Task: estimate the PET-OMat-S (machine-learned potential) result for tetragonal Ni₂MnFe [P4/mmm, No. 123] (1/1 superlattice) (remark: not the ground state).
Answer: Voigt–Reuss–Hill shear modulus 70.35 GPa, polycrystalline Young's modulus (Hill) 168.3 GPa, single-crystal elastic constant C11 116.2 GPa, single-crystal elastic constant C12 48.65 GPa, single-crystal elastic constant C13 97.13 GPa and single-crystal elastic constant C33 222.0 GPa

Task: estimate the MACE-MPA-0 (machine-learned potential) result for rhombohedral AgInSTe [R3m, No. 160].
Answer: Voigt–Reuss–Hill shear modulus 7.67 GPa, polycrystalline Young's modulus (Hill) 21.71 GPa, single-crystal elastic constant C11 54.65 GPa, single-crystal elastic constant C12 40.67 GPa, single-crystal elastic constant C13 33.70 GPa and single-crystal elastic constant C33 58.79 GPa

Task: estimate the PET-OMAD-S (machine-learned potential) result for Nb2V2PdIn [Cmmm] (1 + 1 superlattice).
Answer: Voigt–Reuss–Hill shear modulus 43.57 GPa, polycrystalline Young's modulus (Hill) 119.7 GPa, frequency of the highest optical mode at Γ in the computed cell 227.7 1/cm, VRH Poisson's ratio 0.374, longitudinal sound velocity v_l (polycrystalline) 4.949 km s⁻¹ and transverse wave speed c_T in a polycrystalline solid 2.223 km s⁻¹

Q: What does MACE-MPA-0 (machine-learned potential) give for orthorhombic Pt₂Pd₂Fe₃Co₃ [Pmm2, No. 25] (1/1 superlattice)?
A: The Voigt–Reuss–Hill shear modulus is 52.09 GPa, the polycrystalline Young's modulus (Hill) is 142.1 GPa, the VRH Poisson's ratio is 0.364, the longitudinal sound velocity v_l (polycrystalline) is 4.556 km s⁻¹, the transverse wave speed c_T in a polycrystalline solid is 2.107 km s⁻¹ and the θ_D from elastic constants is 297.4 K.

Task: estimate the r²SCAN result for trigonal ordered In₀.₅Ga₀.₅P [P3m1, No. 156] (3/3 superlattice).
Answer: Voigt–Reuss–Hill shear modulus 41.95 GPa, polycrystalline Young's modulus (Hill) 106.2 GPa, VRH Poisson's ratio 0.265, empirical Vickers hardness estimate 6.335 GPa, longitudinal sound velocity v_l (polycrystalline) 5.425 km s⁻¹ and transverse wave speed c_T in a polycrystalline solid 3.067 km s⁻¹

Q: What does MACE-MPA-0 (machine-learned potential) give for tetragonal Fe₆ScAlN [P4mm, No. 99] (1/1 superlattice) (remark: doubtful: it relaxed to a cell whose proportions differ from the given one's by over 8%)?
A: The Voigt–Reuss–Hill shear modulus is 60.02 GPa, the polycrystalline Young's modulus (Hill) is 159.4 GPa, the frequency of the highest optical mode at Γ in the computed cell is 494.2 1/cm, the VRH Poisson's ratio is 0.328, the longitudinal sound velocity v_l (polycrystalline) is 5.893 km s⁻¹ and the transverse wave speed c_T in a polycrystalline solid is 2.983 km s⁻¹.

Task: estimate the PET-OMat-S (machine-learned potential) result for hexagonal MnFeW₂P₄ [P6̄m2, No. 187] (2/2 superlattice).
Answer: Voigt–Reuss–Hill shear modulus 101.2 GPa, polycrystalline Young's modulus (Hill) 255.4 GPa, VRH Poisson's ratio 0.261, longitudinal sound velocity v_l (polycrystalline) 5.806 km s⁻¹, transverse wave speed c_T in a polycrystalline solid 3.301 km s⁻¹ and θ_D from elastic constants 459.3 K

Task: estimate the EAM (force field) result for cubic WCo₄Cu [F4̄3m, No. 216].
Answer: Voigt–Reuss–Hill shear modulus 71.42 GPa, polycrystalline Young's modulus (Hill) 189.1 GPa, single-crystal elastic constant C11 253.1 GPa, single-crystal elastic constant C12 142.4 GPa, single-crystal elastic constant C44 84.71 GPa and frequency of the highest optical mode at Γ in the computed cell 461.1 1/cm

Q: What does EAM (force field) give for orthorhombic Ta₂CoAgCu₄ [Pmm2, No. 25] (1/1 superlattice) (remark: doubtful: it relaxed to a cell whose proportions differ from the given one's by over 8%)?
A: The Voigt–Reuss–Hill shear modulus is 48.08 GPa, the polycrystalline Young's modulus (Hill) is 129.7 GPa, the frequency of the highest optical mode at Γ in the computed cell is 259.8 1/cm, the VRH Poisson's ratio is 0.348, the longitudinal sound velocity v_l (polycrystalline) is 4.139 km s⁻¹ and the transverse wave speed c_T in a polycrystalline solid is 1.997 km s⁻¹.

Task: estimate the PET-OMAD-S (machine-learned potential) result for orthorhombic CuAgAs₂S₂ [Pmc2₁, No. 26] (1/1 superlattice).
Answer: Voigt–Reuss–Hill shear modulus 19.28 GPa, polycrystalline Young's modulus (Hill) 52.58 GPa, frequency of the highest optical mode at Γ in the computed cell 364.2 1/cm, VRH Poisson's ratio 0.364, longitudinal sound velocity v_l (polycrystalline) 4.187 km s⁻¹ and transverse wave speed c_T in a polycrystalline solid 1.937 km s⁻¹

Task: estimate the PET-OMat-S (machine-learned potential) result for orthorhombic V₂IrRh [Cmmm, No. 65] (1/1 superlattice).
Answer: Voigt–Reuss–Hill shear modulus 89.56 GPa, polycrystalline Young's modulus (Hill) 238.4 GPa, VRH Poisson's ratio 0.331, longitudinal sound velocity v_l (polycrystalline) 5.444 km s⁻¹, transverse wave speed c_T in a polycrystalline solid 2.736 km s⁻¹ and θ_D from elastic constants 381.1 K

Q: What does SevenNet-0 (machine-learned potential) give for CoRhIn4 [Pmmm] (1 + 1 superlattice)?
A: The Voigt–Reuss–Hill shear modulus is 20.78 GPa, the polycrystalline Young's modulus (Hill) is 57.97 GPa, the VRH Poisson's ratio is 0.395, the longitudinal sound velocity v_l (polycrystalline) is 3.791 km s⁻¹, the transverse wave speed c_T in a polycrystalline solid is 1.581 km s⁻¹ and the θ_D from elastic constants is 194.0 K.